Simulation summary

[PBEsol] HfMoCN in P3m1, No. 156: formation energy per atom = -0.54 eV/atom
[rev-vdW-DF2] Sn4S5Se2Te in P3m1, No. 156, -1.5% uniaxial strain along [11-20]: N(E) within ~0.4 eV of EF = 0.192 states/eV per atom, strain energy Es = 1.411 meV per atom, uniaxial stress (tension positive) = -1.237 GPa
[HSE06+D3(BJ)] NbPtS2Se2 in Pm, No. 6, at 3 GPa: N(E) within ~0.2 eV of EF = 0.302 states/eV per atom
[r2SCAN] Zr6GeSb2 in P-62c, No. 190: formation energy per atom = -0.72 eV/atom
[SCAN] ScInAl2N4 in P4/mmm, No. 123 (remark: doubtful): hole effective mass (harmonic mean over directions) = 0.562 m_0
[vdW-DF2] InB2N3 in P63/m, at 2 GPa: atomic volume = 11.7 Å³/atom
[HSE06] NpPt in Cmcm, +2% biaxial strain in the (001) plane: magnetic moment = 2.14 Bohr magnetons per atom
[r2SCAN] BaSr2CaTe4 in P2/m, No. 10: hole effective mass (harmonic mean over directions) = 0.384 m_0, arithmetic mean of the Voigt and Reuss shear moduli = 21.55 GPa, Hill-averaged Young's modulus = 53.58 GPa, ν (Hill average) = 0.243, vL (polycrystal) = 3.676 km/s
[r2SCAN] Ga2Al2SbAs3 in P3m1: atomic volume = 24.4 Å³/atom
[r2SCAN] ZrCo2Al in Pm-3m, No. 221 (remark: doubtful): arithmetic mean of the Voigt and Reuss shear moduli = 79.63 GPa, Hill-averaged Young's modulus = 203.2 GPa, frequency of the highest optical mode at Γ in the computed cell = 327.2 cm⁻¹, configurational energy (Fm-3m ordering taken as zero) = 114.6 meV per atom, ν (Hill average) = 0.276, vL (polycrystal) = 6.064 km/s
[r2SCAN] CdPb3SSe3 in Amm2, No. 38, Amm2 order: atomic volume = 27.6 Å³/atom
[HSE06] Fe2Co2Pd3 in R3m: calculated E_gap = 0.00 eV
[HSE06] FeSeO in P21/c, No. 14, -2.4% biaxial strain in the (100) plane: atomic volume = 11.7 Å³/atom
[Hartree-Fock] In5AlP4As2 in P3m1, No. 156: calculated smallest valence-to-conduction band gap at the same k-point = 6.633 eV
[r2SCAN] Ge4Sn4S2Te5Se in P2/m, +3% biaxial strain in the (001) plane: strain energy Es = 11.66 meV per atom
[LDA] FeSn2 in Fddd, No. 70, spins ferromagnetic (remark: doubtful: it includes the strain energy of another functional's geometry): formation energy per atom = 0.02 eV/atom